Calculated properties

Crystal; Symmetry; Theory; Result
BeSeO3·H2O; P2_12_12_1, orthorhombic; HSE06; "high-frequency dielectric constant 2.71; index of refraction (n) 1.65; refractive index anisotropy (Δn) 0.092; normal-incidence reflectivity from ε∞ 0.060; electronic contribution to the polarizability 7.14 Å³ per formula unit"
Sr3Ga2N4; Pnna; r²SCAN; "high-frequency dielectric constant 5.53; vibrational part of the static dielectric constant 16.4; index of refraction (n) 2.35; refractive index anisotropy (Δn) 0.123; normal-incidence reflectivity from ε∞ 0.163; electronic contribution to the polarizability 20.9 Å³ per formula unit"
Y2Mo2O7; I4_1/a, tetragonal; PBEsol+U; "high-frequency dielectric constant 6.01; vibrational part of the static dielectric constant 23.4; index of refraction (n) 2.45; refractive index anisotropy (Δn) 0.009; normal-incidence reflectivity from ε∞ 0.177; electronic contribution to the polarizability 20.1 Å³ per formula unit"
CoSeO3·H2O; P2_1/c, monoclinic; r²SCAN+U+rVV10 and HSE06; "high-frequency dielectric constant 3.13; vibrational part of the static dielectric constant 3.12; index of refraction (n) 1.77; refractive index anisotropy (Δn) 0.151; normal-incidence reflectivity from ε∞ 0.077; electronic contribution to the polarizability 8.56 Å³ per formula unit"
weberite-type Ag2CoGaF7; -; HSE06; "high-frequency dielectric constant 2.46; index of refraction (n) 1.57; refractive index anisotropy (Δn) 0.010; normal-incidence reflectivity from ε∞ 0.049; electronic contribution to the polarizability 11.4 Å³ per formula unit"
pyrochlore Hg2Ni2OF6; -; r²SCAN+U and HSE06; "high-frequency dielectric constant 3.22; vibrational part of the static dielectric constant 5.10; index of refraction (n) 1.79; refractive index anisotropy (Δn) 0.000; normal-incidence reflectivity from ε∞ 0.081; electronic contribution to the polarizability 14.1 Å³ per formula unit"
Rb2Zr3OF12; R-3m, rhombohedral; HSE06; "high-frequency dielectric constant 2.42; index of refraction (n) 1.55; refractive index anisotropy (Δn) 0.026; normal-incidence reflectivity from ε∞ 0.047; electronic contribution to the polarizability 19.7 Å³ per formula unit"
TlGdTe2; R-3m; r²SCAN+rVV10 and PBEsol; "high-frequency dielectric constant 11.2; vibrational part of the static dielectric constant 10.8; index of refraction (n) 3.34; refractive index anisotropy (Δn) 0.028; normal-incidence reflectivity from ε∞ 0.291; electronic contribution to the polarizability 25.5 Å³ per formula unit"
BaAg(SeO4)2; P-1, triclinic; HSE06; "high-frequency dielectric constant 3.48; index of refraction (n) 1.87; refractive index anisotropy (Δn) 0.284; normal-incidence reflectivity from ε∞ 0.091; electronic contribution to the polarizability 19.1 Å³ per formula unit"
BaGaAlS4; P4/nbm, tetragonal; HSE06; "high-frequency dielectric constant 4.28; index of refraction (n) 2.07; refractive index anisotropy (Δn) 0.125; normal-incidence reflectivity from ε∞ 0.121; electronic contribution to the polarizability 22.2 Å³ per formula unit"
Na4IrO4; I4/m, tetragonal; HSE06; "high-frequency dielectric constant 3.52; index of refraction (n) 1.87; refractive index anisotropy (Δn) 0.328; normal-incidence reflectivity from ε∞ 0.093; electronic contribution to the polarizability 12.9 Å³ per formula unit"
CoZrSbO6; P4_2nm, tetragonal; HSE06; "high-frequency dielectric constant 4.92; index of refraction (n) 2.22; refractive index anisotropy (Δn) 0.060; normal-incidence reflectivity from ε∞ 0.143; electronic contribution to the polarizability 14.1 Å³ per formula unit"